Simulation summary

We ran HSE06 on the lutetium–yttrium complex (Lu_Hf–Y_Hf) in m-HfO₂ (charge -1, spin 1/2, about C1 symmetry, nucleus: O with 2 Hf at 1.99 to 2.11 Å and 1 Y at 2.17 Å, 2.92 Å from the atom with the most spin) (remark: this charge is never the stable one) and found that its isotropic ¹⁷O HFCC is -5.47 MHz, its anisotropic part b of the ¹⁷O hyperfine interaction (A∥ = a_iso + 2b) is -4.55 MHz, its oxygen-17 quadrupole coupling constant (QCC) is -1.10 MHz, its EFG asymmetry parameter η is 0.49, its integrated spin magnetization in the atom's Voronoi volume is 0.025 electrons and its l = 0 projected spin population in the atom's PAW sphere is 0.001 electrons. We ran PBEsol on HSE06 geometries on the magnesium–oxygen complex (Mg_C–O_C) in cubic diamond (C) (charge 0, spin 1, about Cs symmetry, nucleus: O with 2 C at 1.42 Å and 1 Mg at 1.73 Å, part of the defect, 2.08 Å from the atom with the most spin) (remark: the ground state is unsure) and found that its isotropic ¹⁷O HFCC is -92.2 MHz, its anisotropic part b of the ¹⁷O hyperfine interaction (A∥ = a_iso + 2b) is -7.50 MHz, its oxygen-17 quadrupole coupling constant (QCC) is -11.8 MHz and its integrated spin magnetization in the atom's Voronoi volume is 0.104 electrons. We ran DD-PBE0 on HSE06 geometries on a bismuth atom occupying an yttrium lattice site in C-type Y₂O₃ (charge -3, spin 1/2, on the Y site with 6 O at a mean 2.28 Å, about C1 symmetry, nucleus: O with 3 Y at 2.10 to 2.27 Å, 3.2 Å from the atom with the most spin) (remark: this charge is never the stable one) and found that its isotropic ¹⁷O HFCC is -10.4 MHz, its anisotropic part b of the ¹⁷O hyperfine interaction (A∥ = a_iso + 2b) is -4.14 MHz, its oxygen-17 quadrupole coupling constant (QCC) is -1.29 MHz and its integrated spin magnetization in the atom's Voronoi volume is 0.039 electrons. We ran HSE06 on the aluminum–phosphorus complex (Al_Ge–P_Ge) in alpha-quartz GeO₂ (charge +1, spin 1/2, about C1 symmetry, nucleus: O with 1 Al at 1.71 Å and 1 Ge at 1.73 Å, 2.7 Å from the atom with the most spin) (remark: HSE06, which gave the structure, may spread the hole too far) and found that its isotropic ¹⁷O HFCC is -14.0 MHz, its anisotropic part b of the ¹⁷O hyperfine interaction (A∥ = a_iso + 2b) is -18.4 MHz, its oxygen-17 quadrupole coupling constant (QCC) is -5.36 MHz, its EFG asymmetry parameter η is 0.22, its integrated spin magnetization in the atom's Voronoi volume is 0.109 electrons and its l = 0 projected spin population in the atom's PAW sphere is 0.003 electrons.